Computed values

Q: What does r²SCAN give for a vacancy–nitrogen defect pair ($\mathrm{V_{Rh}}$–$\mathrm{N_{i}}$) in rhodium silicide (Rh$_{2}$Si) (Pnma, orthorhombic) (vacant Rh 4c position whose closest neighbor is Si, 2.47 Å away) (remark: not checked against measurements)?
A: The E$_{f}$ − E$_{f}$,min for N sites, Rh-rich limit bounded by zero native defect formation energy is 1.95 eV, the E$_{f}$ − E$_{f}$,min for N sites, Si-rich limit bounded by zero native defect formation energy is 0.00 eV and the defect formation energy relative to the lowest-energy N site, with chemical potentials halfway between their extremes is 0.00 eV.